{"compound": "orthorhombic ZnTi6N4", "space_group": "Cmcm", "method": "r²SCAN", "shear elastic modulus [GPa]": 128, "modulus of elasticity in tension [GPa]": 320}
{"compound": "alpha-GeSe", "space_group": "Pnma", "method": "r2SCAN+D4", "shear elastic modulus [GPa]": 20, "modulus of elasticity in tension [GPa]": 47}
{"compound": "Pt2Cu3", "space_group": "R-3m", "method": "r²SCAN", "shear elastic modulus [GPa]": 78, "modulus of elasticity in tension [GPa]": 209}
{"compound": "rhombohedral Sr3InRhO6", "space_group": "R-3c", "method": "r2SCAN+rVV10", "shear elastic modulus [GPa]": 67, "modulus of elasticity in tension [GPa]": 171}
{"compound": "1:2 ordered perovskite Ba3ZnTa2O9", "method": "r2SCAN+rVV10", "shear elastic modulus [GPa]": 78, "modulus of elasticity in tension [GPa]": 201}
{"compound": "orthorhombic Mg3UN4", "space_group": "Cmmm", "method": "r²SCAN", "shear elastic modulus [GPa]": 85, "modulus of elasticity in tension [GPa]": 215}
{"compound": "tetragonal Y4Ni3Al16", "space_group": "P4/mmm", "method": "r²SCAN", "shear elastic modulus [GPa]": 69, "modulus of elasticity in tension [GPa]": 168}
{"compound": "Ti2Se3S3", "space_group": "Pm", "method": "r2SCAN+rVV10", "shear elastic modulus [GPa]": 21, "modulus of elasticity in tension [GPa]": 54}
{"compound": "orthorhombic CaRhP", "space_group": "Pnma", "method": "r2SCAN+rVV10", "shear elastic modulus [GPa]": 56, "modulus of elasticity in tension [GPa]": 138}
{"compound": "tetragonal ScNb2O6", "space_group": "P42/mnm", "method": "r²SCAN", "shear elastic modulus [GPa]": 91, "modulus of elasticity in tension [GPa]": 238}
{"compound": "MgZr3N4", "space_group": "I4/mmm", "method": "r²SCAN", "shear elastic modulus [GPa]": 173, "modulus of elasticity in tension [GPa]": 419}
{"compound": "tetragonal CrAl3", "space_group": "I4/mmm", "method": "r²SCAN", "shear elastic modulus [GPa]": 90, "modulus of elasticity in tension [GPa]": 208}
{"compound": "tetragonal LiAgHgI4", "space_group": "I-4", "method": "r2SCAN+rVV10", "shear elastic modulus [GPa]": 6, "modulus of elasticity in tension [GPa]": 15}
{"compound": "orthorhombic Sc5Hf5Ge6", "space_group": "Amm2", "method": "r²SCAN", "shear elastic modulus [GPa]": 82, "modulus of elasticity in tension [GPa]": 200}
{"compound": "monoclinic Cu4MnTe4", "space_group": "C2/m", "method": "r2SCAN+U", "shear elastic modulus [GPa]": 17, "modulus of elasticity in tension [GPa]": 45}
{"compound": "tetragonal Ag2MgGeTe4", "space_group": "I-42m", "method": "r2SCAN+rVV10", "shear elastic modulus [GPa]": 13, "modulus of elasticity in tension [GPa]": 36}
{"compound": "double perovskite Ba2InNbO6", "method": "r²SCAN", "shear elastic modulus [GPa]": 87, "modulus of elasticity in tension [GPa]": 221}
{"compound": "monoclinic Ca4FeAl5Si6O24(OH)2", "space_group": "Pm", "method": "r2SCAN+U", "shear elastic modulus [GPa]": 68, "modulus of elasticity in tension [GPa]": 173}
{"compound": "orthorhombic La2Cu2Tl", "space_group": "Cmmm", "method": "PBEsol", "shear elastic modulus [GPa]": 22, "modulus of elasticity in tension [GPa]": 58}
{"compound": "sulvanite-type Cu3TaSe4", "method": "r2SCAN+rVV10", "shear elastic modulus [GPa]": 26, "modulus of elasticity in tension [GPa]": 64}
{"compound": "Y4Si3Se", "space_group": "I4/mmm", "method": "r²SCAN", "shear elastic modulus [GPa]": 30, "modulus of elasticity in tension [GPa]": 80}
{"compound": "tetragonal CsNa2AsO4", "space_group": "I-42m", "method": "r²SCAN", "shear elastic modulus [GPa]": 20, "modulus of elasticity in tension [GPa]": 53}
{"compound": "CaGa2Te4", "space_group": "Cccm", "method": "r2SCAN+rVV10", "shear elastic modulus [GPa]": 18, "modulus of elasticity in tension [GPa]": 45}
{"compound": "Sn3WO6", "space_group": "P63", "method": "r2SCAN+rVV10", "shear elastic modulus [GPa]": 15, "modulus of elasticity in tension [GPa]": 40}